[LDA] SnO in #64, started as Cmce (form 1): computed VBM–CBM gap = 1.14 eV [observed: SnO (P4/nmm): band gap = 0.7 eV]
[vdW-DF2] Pb3Si3N8 in #174 (remark: doubtful: it includes the strain energy of another functional's geometry): E_f = 0.19 eV/atom
[PBE] Ge3C in #164: E_f = 0.57 eV/atom
[PBEsol] SnGe2Si2 in #8, +0.5% biaxial strain in the (001) plane: E_strained − E_unstrained = 0.461 meV per atom, average in-plane stress (σ_xx + σ_yy)/2 (tensile > 0) = 0.684 GPa